{"compound": "BeCdSi2P4", "space_group": "I-4", "method": "HSE06", "theoretical energy gap [eV]": 2.1}